{"formula": "amorphous phase of In-Ga-Zn-O with 2:1:2 cation stoichiometry", "case": "O atom (bonded to 3 In and 1 Ga; 2.70 Å from the defect) at interstitial H (charge -1; as H on metal; nearest metals In at 1.8 Å, In at 2.2 Å, Ga at 2.7 Å, Zn at 2.8 Å and Ga at 2.9 Å)", "xc": "DFT-r2SCAN", "remark": "not checked against measurements; a learned potential made the glass; usually not the lowest form at this charge; without the cell's charged background, about 0.2 eV higher per unit of positive charge; with the core hole its sign may differ", "initial-state contribution to the O 1s binding energy shift from the average over O atoms in the defect-free film [eV]": 0.71, "initial-state ΔBE(O 1s) vs. the same atom without the defect [eV]": -0.16}
{"formula": "Hf(CH3O) on the mixed hafnium/nitrogen-terminated HfN (100) surface", "xc": "r2SCAN+rVV10//rev-vdW-DF2", "remark": "the same calculation in rev-vdW-DF2 missed its lab check", "energy of formation from Hf(s), CH4(g), H2O(g) and H2(g) [eV]": 0.61}
{"formula": "the transition state for diffusion of O into the Ir(100) surface", "case": "1.7 O atoms/nm², between its most stable site on the surface and that up to 2.15 Å deep", "xc": "rev-vdW-DF2", "remark": "the real surface reconstructs, unlike this one", "lower transverse-mode frequency of oxygen in the rigid-lattice approximation [cm⁻¹]": 439, "larger of the two oxygen normal-mode frequencies transverse to the reaction path with the host immobilized [cm⁻¹]": 505}
{"formula": "ScAl", "sg": "#221", "case": "vacancy-mediated migration of Y, substitutional on the Sc site, paired with a Sc vacancy, chemical potentials limited by the elemental phases or spontaneous vacancy formation, competing compounds neglected", "xc": "PBEsol on r2SCAN geometries", "remark": "the same calculation in r2SCAN missed its lab check; the whole cell distorts, so it may depend on the cell's size; an upper bound; diffusion in real samples may be far faster", "Q with thermal equilibrium vacancies (Sc-rich limit) [eV]": 2.87, "Q with thermal equilibrium vacancies (Al-rich limit) [eV]": 1.94}
{"formula": "the reaction TiCpCl3* → Ti(cyclo[CCHCHCHCH])Cl3* + H* on Si-terminated C54-TiSi2(111) precovered with 3.3 (Cp) per nm²", "case": "1.82 nm² cell", "xc": "harmonic transition-state theory on RPBE//rev-vdW-DF2", "remark": "a lower path may have been missed; may be too fast, as any rise to the separated fragments isn't counted", "base-10 logarithm of the reaction probability per incident gas molecule at 300 °C, if not blocked by the layer": -34.2}
{"formula": "the reactant complex of the gas-phase protolysis Cu(dmap)2 + CH3CH(CH3)OH → Cu(CH3CH(CH3)O)(dmap) + Hdmap", "case": "doublet; Hdmap: 1-dimethylamino-2-propanol, dmap: 1-dimethylamino-2-propoxide", "xc": "ωB97X-D3(BJ)", "H-O internuclear distance for the bond formed in going from reactants to products [angstrom]": 1.69, "MBO(H–O) for the bond formed during the reaction": 0.11}
{"formula": "amorphous InZnO_x (In/Zn = 1/1)", "case": "In atom (bonded to 4 O; to 5 O without the defect; 2.21 Å from the defect) at an O vacancy (charge +2; the missing O was bonded to 4 In; nearest metals In at 2.2 Å, In at 2.3 Å, In at 2.4 Å, In at 2.8 Å and Zn at 3.2 Å)", "xc": "DFT-r2SCAN", "remark": "not checked against measurements; a learned potential made the glass; without the cell's charged background, about 0.2 eV higher per unit of positive charge; with the core hole its sign may differ", "initial-state contribution to the In 1s binding energy shift from the average over In atoms in the defect-free film [eV]": 0.49, "initial-state ΔBE(In 1s) vs. the same atom without the defect [eV]": 0.27}
{"formula": "non-crystalline In2O3", "case": "H atom (of a hydroxyl; nearest O at 0.985 and 1.82 Å; its O has In at 2.27 Å (which has 5 O), In at 2.30 Å (4 O), In at 2.31 Å (5 O)) at an O vacancy holding two H (charge +2; as one H on metal and a hydroxyl; the missing O was bonded to 3 In; nearest metals In at 2.2 Å, In at 2.3 Å, In at 2.4 Å, In at 3.2 Å and In at 3.2 Å)", "xc": "DFT-r2SCAN", "remark": "such values missed their lab check, which had only other elements; a learned potential made the glass", "²H NMR quadrupolar coupling parameter C_Q [MHz]": 0.231, "EFG asymmetry parameter η": 0.06}